Calculated properties

Calculations on an In atom (bonded to 4 O and 1 H; to 5 O without the defect; 2.19 Å from the defect) at an O vacancy holding two H (charge +2; as one H on metal and a hydroxyl; the missing O was bonded to 2 In, 1 Ga and 1 Zn; nearest metals Ga at 1.7 Å, Zn at 2.2 Å, In at 2.3 Å, In at 2.3 Å and In at 3.7 Å) in a-InGaZnO4 cooled at a rate of 270 × 10¹² K/s with LAK on r2SCAN geometries (remark: such values missed their lab check, which had only other elements; a learned potential made the glass; the sign means little, as η is near 1) yield a quadrupole coupling constant C_Q of ¹¹⁵In of -101 MHz.
With a collision-limit estimate on PBE0-D3(BJ), we obtain for the gas-phase reaction Hf(MeCp)Me3 → Hf(MeCp)Me2 + Me (remark: not checked against measurements) an upper-limit estimate of log10(k_∞ / s⁻¹) at T = 200 °C of -16.5, an upper-limit estimate of log10(k_∞ / s⁻¹) at T = 300 °C of -10.5 and an upper-limit estimate of log10(k_∞ / s⁻¹) at T = 400 °C of -6.2.
With rev-vdW-DF2, we obtain for substitutional Te on the S site in freestanding 2H-MoS2 monolayer a preferred charge state when the Fermi level lies at the middle of the band gap of 0.00 e.
With rev-vdW-DF2, we obtain for the band of the umbrella of CH3 bonded to O (2 modes per cell) at the reacting site after the step O-H* + SiPh(OMe)3 → O-SiPh(OMe)2* + MeOH on (101) surface of α-cristobalite SiO2 with 4.9 Q³ silanols/nm² (1.6 nm² cell) (remark: such values missed their lab check in r2SCAN+rVV10; the product may have lower forms) an intensity-weighted average harmonic wavenumber of 1431 cm-1.